With DFT-r2SCAN, we obtain for the Ca₂Ga₂LaO₈Y(010) surface (P2₁/m, #11) an E_surf of 1.27 J m⁻².
With DFT-r2SCAN, we obtain for the Al₂LiN₆TaW₂(011) surface (Cmcm, #63) an E_surf of 2.89 J m⁻².
With r²SCAN+rVV10, we obtain for the AsGaGe₂Hg₈Te₁₆(111) surface (P-4, #81) an E_surf of 0.36 J m⁻².
Calculations on the AsBNi₁₂Pt₁₂Si₂₂(11-1) surface (P1, #1) (no spin) with DFT-r2SCAN yield an E_surf of 1.49 J m⁻².
With RPBE, we obtain for the Cu₆Sn₅(132) surface (C2/c, #15) an E_surf of 0.59 J m⁻².
With DFT-r2SCAN, we obtain for the Bi₁₂O₂₈PdTa₂W(011) surface (P1, #1) (remark: may be polar) an E_surf of 0.60 J m⁻².
Calculations on the GeIn₂SeTe(11-20) surface (P3m1, #156) with r²SCAN+rVV10 yield an E_surf of 0.66 J m⁻².
Calculations on the (100) surface of Fr2Mo2O7 (P-1) with DFT-r2SCAN yield an E_surf of 0.15 J m⁻².
With DFT-r2SCAN, we obtain for the Ag₃Cu₁₀Ni₁₄(0001) surface (P-3m1, #164) an E_surf of 1.21 J m⁻².
With DFT-r2SCAN, we obtain for the As₇Ho₂Rh₁₂(21-31) surface (P-3, #147) an E_surf of 1.39 J m⁻².
With DFT-r2SCAN, we obtain for the zinc blende CdSe(110) surface an E_surf of 0.37 J m⁻².
Calculations on the Ho₃Pt₂(111) surface (P4/mbm, #127) with DFT-r2SCAN yield an E_surf of 1.24 J m⁻².
With r²SCAN+rVV10, we obtain for the (001) surface of Zr2Bi (I4/mmm) an E_surf of 1.20 J m⁻².
Calculations on the Cu₃Sb₂Te₃(301) surface (Pmmn, #59) with DFT-r2SCAN (remark: perhaps lowered by a distortion) yield an E_surf of 0.37 J m⁻².
Calculations on the CeCu₃Gd₁₁O₂₄Sr(101) surface (P1, #1) with DFT-r2SCAN (remark: may be polar) yield an E_surf of 1.07 J m⁻².
Calculations on the AuHg₂(10-16) surface (P6₃/mmc, #194) with r²SCAN+rVV10 (remark: perhaps lowered by a distortion) yield an E_surf of 0.49 J m⁻².